First-principles data

formula, symmetry, method, density [g/cm3], mean nearest-neighbour (NN) spacing [angstrom], a [angstrom], c [angstrom], average nearest-neighbor distance at the 14-coordinate Au site [angstrom]
CeYAu4In2, "P4/mmm, tetragonal", PBEsol, 12.38, 2.993, 4.912, 6.932, 3.205